DFT results

- VNi$_2$PdPt [P2$_1$/m]: DFT-r2SCAN reflectivity (450 nm) 69 %, reflectivity (550 nm) 70 %, reflectivity (633 nm) 69 %, reflectivity (650 nm) 69 %
- RbNaWS$_4$ [P2$_1$/m]: DFT-HSE06 computed direct gap E$_g$^dir 2.67 eV, computed band gap including spin-orbit coupling 2.61 eV, computed minimum direct band gap with spin-orbit coupling 2.68 eV